DFT results

Formula  Symmetry  System  Method  Remark  Result
reaction Si(CH3)2(N(C(CH3)(NCH3))(CH3))* → Si(CH3)(N(C(CH3)(NCH3))(CH3))* + CH3* on Ni(111)  -  -  optB88-vdW//rev-vdW-DF2  not checked against measurements  ΔE of reaction with adsorbates at infinite separation 0.15 eV
ThSi2-type yttrium disilicide  -  r²SCAN geometry  r2SCAN meta-GGA  -  ρλ along the a axis at constant λ 13.7 ×10⁻¹⁶ Ω m²; c-axis ρ₀λ figure of merit in the constant-mean-free-path approximation 10.3 ×10⁻¹⁶ Ω m²; resistivity-mean free path product ρλ in the constant-λ approximation (from the orientationally averaged conductivity) 12.4 ×10⁻¹⁶ Ω m²
reaction TiCp(NH)* → Ti(Cp)* + NH* on N/Ti-terminated TiN(100)  -  -  harmonic transition-state theory on rev-vdW-DF2  this method missed its lab check on barriers; the saddle has no imaginary mode on a rigid slab  log10 of the forward rate coefficient in s⁻¹ at 200 °C -13.6; log10 of the forward rate coefficient in s⁻¹ at 300 °C -8.9; log10 of the forward rate coefficient in s⁻¹ at 400 °C -5.7; log10 of the reverse rate coefficient in s⁻¹ per surface site at 300 °C, for unit coverages of the reacting species 10.3
gas-phase reaction Co(triaz)2 → Co(triaz) + triaz  -  triaz: 1,3-diisopropyltriazenido  PBE0-D3(BJ)  not checked against measurements; a ground state's spin is unsure  bond dissociation enthalpy (BDE) at 298 K 367.2 kJ mol⁻¹; ΔS of reaction at T = 298 K and p = 1 bar 183 J/(mol K)
NiSi (nickel monosilicide)  #62  self-supporting film (orientation (100), thickness 1.28 nm), 20 atomic layers thick, Si surface and Ni subsurface layers on each side, 0.87 Å apart before relaxation  PBEsol on rescaled r2SCAN geometries  this method missed its lab check on elements' work functions  Φ 4.91 eV
amorphous Ga-Zn oxide (Ga:Zn = 1:5)  -  O atom (bonded to 4 Zn at 1.91 to 2.00 Å), defect-free, quenched sample 1  LAK on r2SCAN geometries  such values missed their lab check; a learned potential made the glass  ¹⁷O quadrupole coupling C_Q (eQV_zz/h) 1.38 MHz
gaseous CoS2⁻  -  quintet, anion of: cobalt disulfide  r2SCAN-D4//ωB97X-D3(BJ)  the triplet is spin-contaminated, so the true gap may differ much; a ground state's spin is unsure  quintet-to-triplet electronic energy change 0.30 eV
zinc-blende AlAs  F-43m  vacancy on As's site, charge +3, no free-carrier scattering, 1e20 defects/cm³  HSE06 (partly with r2SCAN force constants) + T-matrix and Boltzmann transport  the same calculation in r2SCAN missed its lab check on dopants that give free carriers; the defect's scattering is probably a little low; a lower structure may have been missed; this charge state may not be the stable one  defect contribution to the mean phonon scattering rate at 0.5 THz 0.17 ns⁻¹; defect contribution to the mean phonon scattering rate at 1 THz 3.1 ns⁻¹; defect contribution to the mean phonon scattering rate at 1.5 THz 20 ns⁻¹; defect contribution to the mean phonon scattering rate at 2 THz 95 ns⁻¹; defect contribution to the mean phonon scattering rate at 3 THz 140 ns⁻¹; defect contribution to the mean phonon scattering rate at 4 THz 140 ns⁻¹
HfSiO4 (hafnium silicate)  #141  substitutional In impurity at the Si site  r2SCAN with HSE06 band edges + a polaron self-interaction correction  such peaks were too low in GaN; this method missed its lab check on levels  peak photon energy emitted if electron capture by the 0 charge state is radiative 4.52 eV
ZrO2 in the polar orthorhombic Pca2_1 phase  -  (001) thin film, -2% biaxial misfit strain, collective polarization reversal with O²⁻ moving across the cation layers, via space group Pbcm  DFT (PBEsol)  the same calculation in r2SCAN+rVV10 missed its lab check; real films switch at far lower fields  Ec (intrinsic, max. path slope, forward) 14.6 MV/cm; homogeneous-switching coercive field from the path's steepest slope, backward 14.5 MV/cm
vacancy on the O sublattice at the 180° ferroelectric domain wall on (100) in polar orthorhombic (Pca2₁) HfO2  -  same tetragonal distortion in both domains, no polar-layer offset, q = +2, defect at nonpolar parent coordinates (0.25, 0.25, 0.25), 4-coordinate O site, 51 Å² of DW per defect  r2SCAN+rVV10  not checked against measurements; the fixed cell favours places midway through a step; uncorrected for its images' field, which can attract the wall  binding energy between defect and domain wall, Eb > 0 for attraction 0.304 eV
dehydrated amorphous SiO2 with 1.4 free OH groups per nm² and strained, exposed Si atoms  -  reaction O-H* + HfCl4 → O-HfCl3* + HCl, in-plane cell area 1.45 nm²  HSE06-D3(BJ)//r2SCAN+rVV10  r2SCAN+rVV10 missed its lab check on barriers; a lower path may exist; one patch of a glass that a learned potential made; the slab has a lower form  activation barrier from the adsorbed state 0.94 eV; ETS − E(separated reactants) -0.42 eV